Calculations on Ba2LaOsO6 (space group Fm-3m) with r2SCAN yield a NN Os–O separation of 1.96 Å, a NN La–O separation of 2.34 Å and a NN Ba–O separation of 3.05 Å.

With r2SCAN, we obtain for the manganese iron iridium phosphide Mn2FeIrP2 (space group Pmc21) a NN Fe–P separation of 2.17 Å, a NN Ir–P separation of 2.33 Å and a NN Mn–P separation of 2.44 Å.

Calculations on GdCrI6 (space group C2) with r²SCAN+U+rVV10 yield a NN Cr–I separation of 2.76 Å and a NN Gd–I separation of 3.03 Å.

Calculations on the barium yttrium gold telluride BaYAuTe3 (space group Pnma) with r²SCAN+rVV10 yield a NN Au–Te separation of 2.71 Å, a NN Y–Te separation of 3.08 Å and a NN Ba–Te separation of 3.49 Å.

Calculations on the radium lead arsenide RaPb2As2 (space group R-3m) with r²SCAN+rVV10 yield a NN Pb–As separation of 2.89 Å and a NN Ra–As separation of 3.35 Å.

Calculations on the praseodymium yttrium sulfide Pr4Y11S22 (space group C2/m) with r2SCAN yield a NN Y–S separation of 2.66 Å and a NN Pr–S separation of 2.92 Å.

Calculations on the barium rhodium germanide Ba3Rh4Ge4 (space group I-43m) with r2SCAN yield a NN Rh–Ge separation of 2.51 Å and a NN Ba–Ge separation of 3.23 Å.

With r2SCAN, we obtain for the Rh-Pd-Ga compound Rh5PdGa6 (space group Immm) a NN Rh–Ga separation of 2.58 Å and a NN Pd–Ga separation of 2.62 Å.

Calculations on Hf4In2CN (space group P-3m1) with r2SCAN yield a NN Hf–N separation of 2.25 Å, a NN Hf–C separation of 2.26 Å and a NN Hf–In separation of 3.09 Å.

Calculations on ThScCBi (space group P4/nmm) with r2SCAN yield a NN Th–C separation of 2.26 Å, a NN Sc–C separation of 2.36 Å and a NN Th–Bi separation of 3.20 Å.

Calculations on the Hf-Ta-Fe compound Hf3TaFe8 (space group R3m) with r2SCAN yield a shortest Fe–Fe distance of 2.45 Å, a NN Hf–Fe separation of 2.86 Å and a NN Ta–Fe separation of 2.88 Å.

Calculations on Ba4SnAt4 (space group C2/m) with r²SCAN+rVV10 yield a NN Ba–Sn separation of 3.35 Å and a NN Ba–At separation of 3.60 Å.

With r2SCAN, we obtain for MnFeGa (space group P63/mmc) a NN Fe–Ga separation of 2.44 Å and a shortest Mn–Mn distance of 2.59 Å.

Calculations on the Ta-Co compound Ta5Co (space group C2/m) with r2SCAN yield a NN Ta–Co separation of 2.74 Å and a shortest Ta–Ta distance of 2.78 Å.

Calculations on the Ba-Ca-Pt compound BaCa3Pt (space group Pm-3m) with r2SCAN yield a NN Ca–Pt separation of 2.88 Å and a NN Ba–Ca separation of 4.07 Å.

Calculations on the calcium magnesium copper silicide CaMgCu2Si2 (space group P-3m1) with r2SCAN yield a NN Cu–Si separation of 2.39 Å, a NN Mg–Cu separation of 2.70 Å and a NN Ca–Si separation of 3.10 Å.

Calculations on the iron chloride FeCl6 (space group P-1) with r²SCAN+U+rVV10 yield a shortest Cl–Cl distance of 2.08 Å and a NN Fe–Cl separation of 2.33 Å.

With r2SCAN, we obtain for Sn2P5O15 (space group Pc) a NN P–O separation of 1.47 Å and a NN Sn–O separation of 2.13 Å.

Calculations on the Pd-Pt-Cu-Sn compound PdPtCuSn (space group F-43m) with r2SCAN yield a NN Pd–Cu separation of 2.72 Å, a NN Pd–Sn separation of 2.72 Å and a NN Pt–Cu separation of 2.72 Å.

Calculations on the Ti-Ni-Zn compound Ti11Ni4Zn9 (space group Cmmm) with r2SCAN yield a NN Ti–Ni separation of 2.47 Å, a shortest Zn–Zn distance of 2.58 Å, a NN Ni–Zn separation of 2.61 Å and a NN Ti–Zn separation of 2.71 Å.

Calculations on the Ce-Pt-In compound CePtIn (space group P-62m) with r2SCAN yield a NN Pt–In separation of 2.80 Å and a NN Ce–Pt separation of 3.08 Å.

Calculations on the Li-Pt compound LiPt (space group P-6m2) with r2SCAN yield a NN Li–Pt separation of 2.62 Å.

Calculations on the scandium zirconium antimonide Sc5ZrSb6 (space group C2/m) with r²SCAN+rVV10 yield a NN Sc–Sb separation of 2.92 Å and a NN Zr–Sb separation of 2.92 Å.

Calculations on Ca3Ga2Si3O12 garnet with r2SCAN yield a NN Si–O separation of 1.65 Å, a NN Ga–O separation of 1.99 Å and a NN Ca–O separation of 2.34 Å.

With r²SCAN+rVV10, we obtain for C10H12Cl2N4O2Zn (space group P-1) a NN Zn–Cl separation of 2.21 Å.

Calculations on the Ba-In-Sn compound Ba2In15Sn2 (space group R-3m) with r2SCAN yield a shortest In–In distance of 3.04 Å, a NN In–Sn separation of 3.21 Å and a NN Ba–In separation of 3.72 Å.

With r2SCAN, we obtain for the Ca-Pd-Au compound Ca8PdAu2 (space group C2/m) a NN Ca–Pd separation of 2.80 Å and a NN Ca–Au separation of 2.96 Å.

Calculations on the actinium bismuth tin oxide Ac3BiSn4O14 (space group R-3m) with r2SCAN yield a NN Sn–O separation of 2.09 Å, a NN Bi–O separation of 2.25 Å and a NN Ac–O separation of 2.39 Å.

Calculations on the titanium molybdenum gallium carbide TiMo3Ga2C2 (space group P3m1) with r2SCAN yield a NN Ti–C separation of 2.10 Å, a NN Mo–C separation of 2.11 Å and a NN Mo–Ga separation of 2.73 Å.

Calculations on K3InBr6 (space group P21/c) with r²SCAN+rVV10 yield a NN In–Br separation of 2.68 Å and a NN K–Br separation of 3.16 Å.

Calculations on the sodium cerium cadmium selenide Na2CeCdSe4 (space group P2/m) with r²SCAN+rVV10 yield a NN Cd–Se separation of 2.83 Å, a NN Ce–Se separation of 2.84 Å and a NN Na–Se separation of 2.93 Å.

With r²SCAN+rVV10, we obtain for the yttrium platinum telluride Y4PtTe3 (space group Cmmm) a NN Y–Pt separation of 2.81 Å and a NN Y–Te separation of 3.05 Å.